Crystal; Case; Functional; Remark; Core-level Ru 3d5/2 binding energy (from the Fermi level, calibrated to one measured line) [eV]; Core-level Ru 3d5/2 binding-energy shift (relative to the substrate's own line) [eV]
(2×2)-O/Ru(0001) (0.25 ML, hcp hollow); "surface Ru atom (bonded to H, O and 9 Ru, and to O of the adsorbate; 1.0 Å below the adsorbate-free surface's top heavy atom) beside the adsorbed product of the step H2O → OH* + H* (H2O dissociates at a bond to H), coverage 0.99 per nm²"; RPBE ΔSCF on r²SCAN+rVV10 geometries; the product may have lower forms; 280.23; 0.24